Calculated properties

AlCd2LiSe4 (I-4), neutral vacancy on the Se sublattice, 40-atom supercell, referenced to the pure elements / DFT (PBEsol) / formation energy: 2.99 eV
ZnCd7S7Te (R3m), neutral vacancy on the Cd sublattice (site 6 of 7), 48-atom supercell, referenced to the pure elements / DFT (PBEsol) / formation energy: 3.55 eV
RhWNb14 (Cmmm), neutral vacancy on the Nb sublattice (site 4 of 6), 32-atom supercell, referenced to the pure elements / DFT (PBEsol) / formation energy: 3.44 eV
GaZnAg3Mg (P21/m), neutral Ag antisite on the Zn site, 36-atom supercell, referenced to the pure elements / HSE06 hybrid DFT (remark: doubtful: it includes the strain energy of another functional's geometry) / formation energy: 0.03 eV
Ga7P4AsSb2 (Cm), neutral As-on-Sb antisite (site 2 of 2), 28-atom cell, from the pure elements / HSE06 hybrid DFT (remark: doubtful: it includes the strain energy of another functional's geometry) / formation energy: -0.63 eV
In2Ga4As5Sb (Pm), neutral As vacancy (site 4 of 5), 48-atom cell, from the pure elements / SCAN+rVV10 (remark: doubtful: it includes the strain energy of another functional's geometry) / formation energy: 2.79 eV
Sn2Cu3Ni3 (Pmmm), neutral Sn antisite on the Ni site (next to 4 Cu, 4 Ni and 4 Sn), 32-atom supercell, referenced to the pure elements / r2SCAN+rVV10 / formation energy: 1.47 eV
Pt2Sn2S3Se5 (P3m1), neutral vacancy on the Sn sublattice (site 2 of 2), 48-atom supercell, referenced to the pure elements / rVV10 / formation energy: 3.69 eV
PbScIO6 (P312), neutral Cu at an interstitial site, 27-atom supercell, referenced to the pure elements / SevenNet-l3i5 (machine-learned potential) / formation energy: 0.79 eV
Ti9ZnIn2 (P4/mmm), neutral Ti vacancy (site 2 of 4), 24-atom cell, from the pure elements / DFT (PBEsol) / formation energy: 1.93 eV
Pd4Mo (R-3m), neutral vacancy on the Mo sublattice, supercell size: 35 atoms, chemical potential limit: Pd-rich / r2SCAN meta-GGA / formation energy: 0.95 eV
Al7CuY2 (P4mm), neutral Al antisite on the Y site (next to 16 Al), 30-atom supercell, referenced to the pure elements / PET-OMat-S (machine-learned potential) / formation energy: 2.94 eV
MgAg2GeTe4 (I-42m), neutral Mg-on-Ge antisite, 32-atom cell, from the pure elements / r2SCAN meta-GGA / formation energy: -0.91 eV
Zn7MgS4Se4 (P1), neutral vacancy on the Se sublattice (site 2 of 4), 32-atom supercell, referenced to the pure elements / HSE06 hybrid DFT (remark: doubtful: it includes the strain energy of another functional's geometry) / formation energy: 3.53 eV
In4Ag (I4/mmm), neutral C at an interstitial site, supercell size: 25 atoms, chemical potential limit: Ag-rich / r2SCAN meta-GGA / formation energy: 2.94 eV
CuNi8 (I4/mmm), neutral Cu antisite on the Ni site (next to 2 Cu and 10 Ni), supercell size: 27 atoms, chemical potential limit: Ni-rich / DFT (PBEsol) / formation energy: -0.12 eV
Ag2NaSbBr6 (R3), neutral vacancy on the Ag sublattice (site 2 of 2), 30-atom supercell, referenced to the pure elements / DFT-LDA (remark: doubtful: it includes the strain energy of another functional's geometry) / formation energy: 0.48 eV
Pt2SSe2Te (Pm), neutral interstitial Se, 24-atom supercell, referenced to the pure elements / r2SCAN meta-GGA (remark: doubtful: it includes the strain energy of another functional's geometry) / formation energy: 2.51 eV
Ga4ZnMgO8 (R3m), neutral vacancy on the O sublattice (next to 3 Ga and 1 Mg), 28-atom supercell, referenced to the pure elements / TM (remark: doubtful: it includes the strain energy of another functional's geometry) / formation energy: 4.91 eV
WTa4C2N3 (P3m1), neutral vacancy on the W sublattice, 40-atom supercell, referenced to the pure elements / DFT (PBEsol) / formation energy: 5.32 eV
Al5Co4V (P4/mmm), neutral vacancy on the vanadium sublattice, 40-atom supercell, referenced to the pure elements / PET-OMat-S (machine-learned potential) / formation energy: 1.47 eV
Ga2Cu5Au (I4/mmm), neutral Au antisite on the Cu site (next to 2 Au, 6 Cu and 4 Ga), 32-atom supercell, referenced to the pure elements / PET-MAD-S 1.6 (machine-learned potential) / formation energy: 0.20 eV
TlIO3 (R3m), neutral vacancy on the Tl sublattice, 45-atom supercell, referenced to the pure elements / HSE06 hybrid DFT (remark: doubtful: it includes the strain energy of another functional's geometry) / formation energy: 3.01 eV
monoclinic V6C5 (C2/m), neutral N at an interstitial site, supercell size: 33 atoms, chemical potential limit: V-rich / PET-OMAD-S (machine-learned potential) / formation energy: -0.88 eV